First-principles data

V3Na5F14 (Cccm) / r2SCAN+U shifted to the HSE06 gap / long-wavelength limit of the optical refractive index n∞: 1.46 / clamped-ion dielectric permittivity ε(∞): 2.12 / index of refraction at 589 nm: 1.47 / birefringence in the long-wavelength limit: 0.019 / birefringence Δn at 589 nm: 0.018 / Abbe value: 53
Li8CoO5F (P1) / r2SCAN+U / electron density-of-states effective mass: 25 m₀ / effective density of states in the conduction band at room temperature: 3.2e+21 cm⁻³ / energy separation to the next conduction band of the same spin: 0.34 eV / separation between the spin-up and spin-down conduction band minima: 0.00 eV / hole effective mass mh*: 18 m₀ / valence-band density-of-states effective mass: 10 m₀
C14H38N8NiO12 (P-1) / r2SCAN+rVV10 shifted to the HSE06 gap / long-wavelength limit of the optical refractive index n∞: 1.65 / clamped-ion dielectric permittivity ε(∞): 2.72 / index of refraction at 589 nm: 1.68 / birefringence in the long-wavelength limit: 0.216 / birefringence Δn at 589 nm: 0.248 / Abbe value: 28
Ca2MgPt4Zn3 (P-4m2) / r²SCAN / worst-axis ρ0λ: 20.7 ×10⁻¹⁶ Ω m²